DFT results

geikielite (MgTiO3) (R-3), Hf substituting for Mg, 1 in 8 / rSCAN / net spin moment of the cell 2 μB / largest spin moment on one atom 0.281 μB
Cu₄PdY₅ (P4/mmm) / r²SCAN / density of states within about 0.2 eV of the Fermi level 0.593 states/eV per atom
CrInO₃ (R3̄), (0001) facet, 9.4 Å thick film / HSE06 / net moment 0.60 μB per atom
InZnZr₂ (Pmmm), (110) facet, 5.0 Å thick film / GGA-PBEsol / surface energy 1.60 J/m²
TiWSiGe₃ (C2), (100) facet, 10.5 Å thick film / GGA-PBEsol / surface energy 1.59 J/m²
perovskite TiYO₃ (Pnma), Ge_O center (4-fold site), 1/24 substitution / r²SCAN / computed widest gap near the Fermi level 0.938 eV / computed gap between filled and empty levels 0.000 eV [experiment: undoped TiYO3 (orthorhombic perovskite, Pnma): band gap 1.0 eV (Mott gap)]
Ni₂PtCo (I4̄m2) / r²SCAN (remark: doubtful) / density of states within about 0.4 eV of the Fermi level 0.957 states/eV per atom
PtRh₂Fe (I4̄m2), (100) facet, 7.6 Å thick film / PBEsol+DMFT / largest lasting moment of a d shell in the paramagnet 2.925 μB / largest instantaneous moment of a d shell 3.056 μB
InPd₂Y₂ (P4/mbm), (100) facet, 7.7 Å thick film / r2SCAN+SOC / surface energy 1.41 J/m²
In₈P₅As₃ (P3m1), neutral Inᵢ center, supercell size: 48 atoms, reference: pure elements / vdW-DF-cx (remark: doubtful: it includes the strain energy of another functional's geometry) / defect formation energy 2.22 eV
Mo₃W₂N₅ (P6̄m2), P_N center (site 1 of 3), x_P = 6.67% / LDA / density of states within about 0.4 eV of the Fermi level 0.491 states/eV per atom
Be₂RbF₅ (C2) / SevenNet-l3i5 (machine-learned potential) / bulk modulus 19 GPa